Ag3Au3Ge4Si6P12 (space group R3m) was studied in DFT-r2SCAN, where its magnetic moment per atom equals 0.00 μB per atom.
Within DFT-r2SCAN, CdRh2S4 (space group Fd-3m) is found to have a magnetic moment per atom of 0.00 μB per atom.
Within DFT-HSE06, Ga2HfSnO7 (space group P-1) is found to have a magnetic moment per atom of 0.00 μB per atom.
Li2Pd5In2 (space group P4/mmm) was studied in DFT-r2SCAN, where its magnetic moment per atom equals 0.00 μB per atom.
Within DFT-r2SCAN, Dy3ZrNi4B16 (space group I-4m2) (remark: 4f moments left out) is found to have a magnetic moment per atom of 0.00 μB per atom.
Within r2SCAN+rVV10, Cd3Zn5Br16 (space group P2_1/m) is found to have a magnetic moment per atom of 0.00 μB per atom.
CuAgP4 (space group P-1) was studied in DFT-r2SCAN, where its magnetic moment per atom equals 0.00 μB per atom.
Within DFT-r2SCAN, Tl2AgInSb2Te2Se4 (space group C2/m) is found to have a magnetic moment per atom of 0.00 μB per atom.
Na2S5 (space group Pnma) was studied in r2SCAN+rVV10, where its magnetic moment per atom equals 0.00 μB per atom.
Within DFT-r2SCAN, Mg23Sb3N3 (space group P4mm) is found to have a magnetic moment per atom of 0.00 μB per atom.
Within DFT-r2SCAN, Y7O6F9 (space group Pc) is found to have a magnetic moment per atom of 0.00 μB per atom.
Li6Zn3Ge3O4N4F4 (space group I-4) was studied in DFT-HSE06, where its magnetic moment per atom equals 0.00 μB per atom.
Mg2BC (space group R3m) was studied in DFT-r2SCAN, where its magnetic moment per atom equals 0.00 μB per atom.
Ge2AsTe (space group R-3m) was studied in r2SCAN+rVV10, where its magnetic moment per atom equals 0.00 μB per atom.
Within DFT-HSE06, BaB2C8 (space group C2/c) is found to have a magnetic moment per atom of 0.00 μB per atom.
Within DFT-r2SCAN, K4TeO5 (space group P-1) is found to have a magnetic moment per atom of 0.00 μB per atom.
Within DFT-r2SCAN, Zr8ON6 (space group Fm-3m) is found to have a magnetic moment per atom of 0.00 μB per atom.
Within DFT-r2SCAN, LiTiO2 (space group Pmmn) is found to have a magnetic moment per atom of 0.00 μB per atom.
Bi2MoTe2 (space group R-3m) was studied in r2SCAN+rVV10, where its magnetic moment per atom equals 0.00 μB per atom.
Within DFT-r2SCAN, ScTiRuIr (space group F-43m) is found to have a magnetic moment per atom of 0.00 μB per atom.
KCaVO4 (space group P2_1/c) was studied in DFT-HSE06, where its magnetic moment per atom equals 0.00 μB per atom.
Within DFT-r2SCAN, Li2Ru6Ag5Ge2Si3 (space group P4/mmm) is found to have a magnetic moment per atom of 0.00 μB per atom.
HfSnO4 (space group Pmc2_1) was studied in PBE0, where its magnetic moment per atom equals 0.00 μB per atom.
Ta2B (space group I4/mcm) was studied in DFT-r2SCAN, where its magnetic moment per atom equals 0.00 μB per atom.